Relaxed structures from a DFT study of an ordered monolayer of the phosphonic acid C11H26NO3P (R-PO(OH)2 → RPO3H* + H*, R = 11-aminoundecyl, H* on a surface anion) on bare α-Al2O3(0001)

They can include metastable forms, forms that only their symmetry keeps from distorting, and reference structures, such as a clean host or a free molecule. Many lattices were held, and may come from another functional. Learned potentials proposed many of the starting structures, and made any amorphous part.

A slab (24 Al, 22 C, 52 H, 2 N, 42 O and 2 P atoms), relaxed in rev-vdW-DF2 with the first 15 atoms held:
144
Lattice="1.7966 12.4468 0 -4.4914 1.5559 0 0 0 42" pbc="T T F"
Al -4.49 1.556 1
Al -0.897 4.668 1
Al -1.796 9.335 1
O -1.574 0.59 1.137
O -3.192 2.625 1.137
O -0.621 3.009 1.137
O -2.472 5.258 1.137
O 0.401 5.737 1.137
O -1.519 7.677 1.137
O 1.121 8.369 1.137
O -0.498 10.404 1.137
O -2.417 12.344 1.137
Al -3.592 4.149 2.002
Al 0.001 7.261 2.002
Al -0.897 11.929 2.002
Al -1.798 2.078 2.294
Al -2.691 6.739 2.31
Al 0.898 9.854 2.302
O -0.223 1.632 3.274
O -2.185 3.674 3.292
O -3.867 5.605 3.296
O -1.1 6.29 3.315
O -3.087 8.337 3.32
O -0.272 8.716 3.32
O -2.017 10.946 3.3
O 0.488 11.439 3.29
O -1.199 13.375 3.282
Al -0.017 0.018 4.156
Al -0.886 4.658 4.195
Al -1.79 9.334 4.203
Al -3.576 4.149 4.631
Al -0.926 11.943 4.622
Al 0.02 7.244 4.662
O -3.381 2.506 5.439
O 0.4 12.922 5.447
O -0.592 3.227 5.505
O -2.274 5.158 5.504
O 0.259 5.597 5.549
O -1.501 7.899 5.516
O -2.465 12.519 5.486
O -3.175 9.837 5.565
O -0.744 10.324 5.551
Al -1.797 2.068 6.441
Al 0.816 9.89 6.416
Al -2.624 6.736 6.484
Al 1.77 12.42 6.725
Al -0.893 4.636 6.799
Al -1.785 9.299 6.844
O -2.985 1.137 7.527
O -0.444 1.48 7.614
O -2.005 3.527 7.622
O -1.26 6.173 7.664
O -2.931 8.199 7.703
O -0.205 8.887 7.682
O 0.657 11.317 7.683
O -3.85 5.62 7.841
O -2.066 10.893 7.958
Al -0.014 7.234 8.238
Al -3.555 3.821 8.265
Al -0.738 12.141 8.321
H -2.833 10.888 8.572
H -3.702 6.114 8.737
O -3.513 2.918 9.916
O -0.85 12.815 10.026
O 0.022 7.246 10.069
O -3.504 6.402 10.206
P -2.739 1.782 10.647
H -0.497 1.865 10.553
H -1.483 7.979 10.788
P 0.82 6.173 10.894
O -1.29 2.309 10.982
O -2.259 8.374 11.279
H 1.666 12.255 12.019
C -3.58 1.668 12.23
H -1.125 5.818 12.161
H -1.176 11.246 12.35
H 0.526 3.893 12.5
C -0.067 5.96 12.451
H -3.622 2.714 12.581
H -0.007 6.885 13.053
C 0.437 4.728 13.217
H -2.681 11.688 13.163
H -1.855 0.86 13.283
C -1.577 11.743 13.252
C -1.16 13.215 13.305
H -3.041 6.477 13.611
H -1.429 8.949 13.873
H -1.517 4.187 13.973
H -0.015 2.204 14.152
H -3.266 1.173 14.286
C -0.483 4.29 14.359
C -1.144 11.006 14.522
H -2.856 9.694 14.602
H -0.038 10.935 14.557
C -1.753 9.615 14.695
C -0.033 2.959 14.962
H -0.518 5.069 15.145
H -3.479 4.606 15.315
H -1.432 11.622 15.399
H -1.81 6.93 15.563
H -0.476 0.351 15.689
H -1.959 2.388 15.768
C -0.904 2.426 16.099
H -0.315 8.867 16.139
C -1.413 9.002 16.054
H -3.206 7.807 16.206
C -2.112 7.671 16.328
C -0.46 1.037 16.56
H -3.895 2.643 16.886
H -1.691 9.722 16.85
H -0.874 3.129 16.955
H -2.261 5.054 17.226
H 1.16 10.853 17.277
H -0.546 12.742 17.323
C -1.831 7.116 17.724
C 0.494 12.871 17.677
H -3.638 5.947 17.889
H -0.739 6.983 17.863
C -2.545 5.794 18
C 1.045 11.525 18.152
H -1.353 1.121 18.537
H -2.153 7.86 18.478
H -2.43 13.232 18.562
H -2.772 3.177 18.829
H 0.9 8.829 18.765
H -0.835 10.672 18.794
C 0.181 10.829 19.202
C -2.257 5.207 19.383
H -4.108 4.099 19.521
H -1.169 5.027 19.494
C -3.023 3.901 19.625
C 0.765 9.488 19.644
H -2.718 11.209 20.068
H 0.065 11.495 20.079
H -2.536 5.945 20.161
H -1.084 8.546 20.239
C -0.09 8.751 20.669
N -2.809 3.23 20.911
H -1.838 2.921 21.002
N 0.521 7.457 21.014
H -3.102 9.161 21.536
H -0.248 9.413 21.55
H -0.099 6.912 21.617
H -2.99 3.87 21.688

A slab (16 Al, 11 C, 26 H, 1 N, 27 O and 1 P atoms), relaxed in rev-vdW-DF2 with the first 10 atoms held:
82
Lattice="2.6948 7.7793 0 -4.4914 1.5559 0 0 0 42" pbc="T T F"
Al -4.49 1.556 1
Al -0.897 4.668 1
O -1.574 0.59 1.137
O -3.192 2.625 1.137
O -0.621 3.009 1.137
O -2.472 5.258 1.137
O 0.401 5.737 1.137
O -1.519 7.677 1.137
Al -3.592 4.149 2.002
Al 0.001 7.261 2.002
Al -1.796 2.076 2.298
Al -2.692 6.742 2.302
O -0.217 1.621 3.293
O -2.191 3.665 3.291
O 0.617 4.049 3.295
O -1.109 6.295 3.304
O 1.401 6.781 3.3
O -0.281 8.712 3.313
Al -0.009 0.004 4.183
Al -0.895 4.666 4.188
Al -3.587 4.145 4.621
Al 0.008 7.274 4.653
O -1.36 0.478 5.528
O -3.372 2.513 5.493
O -0.599 3.223 5.493
O -2.269 5.143 5.462
O 0.226 5.649 5.524
O -1.544 7.886 5.525
Al -1.788 2.113 6.43
Al -2.711 6.674 6.393
Al -4.398 1.536 6.779
Al -0.872 4.686 6.828
O -2.884 1.093 7.65
O -2.037 3.584 7.624
O -1.336 6.281 7.642
H -0.592 6.926 7.62
O -0.38 1.545 7.73
O 0.667 4.26 7.661
O 1.536 6.857 7.902
Al -3.532 4.206 8.276
H 1.967 6.26 8.554
Al -1.618 0.759 8.882
O -3.605 3.88 10.034
O 2.288 7.893 10.135
O -2.379 1.645 10.257
P -3.65 2.433 10.617
H -1.57 3.238 12.173
C -3.638 2.576 12.403
H -3.037 5.314 12.413
H -0.075 1.523 12.723
H -3.687 1.539 12.775
C -2.38 3.307 12.922
H -0.632 5.557 12.875
C -2.611 4.775 13.28
C -1.316 5.45 13.739
H -2.047 7.496 13.725
H -2.008 2.785 13.819
H 0.42 7.689 14.005
H 1.125 3.278 14.089
C -1.517 6.807 14.412
H -0.797 4.78 14.454
C -0.206 7.438 14.886
H -3.657 1.663 15.188
H -2.192 6.676 15.282
H -1.069 1.603 15.381
H 0.373 6.683 15.452
C -0.391 8.682 15.754
C -1.767 1.513 16.237
H -2.466 3.555 16.165
H 0.057 3.59 16.436
H -1.013 8.426 16.634
C -1.944 2.889 16.881
H -1.283 0.822 16.953
H -1.359 5.569 17.089
C -0.63 3.548 17.305
H 1.045 5.737 17.44
H -2.616 2.801 17.756
C -0.824 4.968 17.848
H -0.124 2.926 18.067
N 0.388 5.702 18.225
H -1.486 4.936 18.732
H 0.877 5.226 18.987
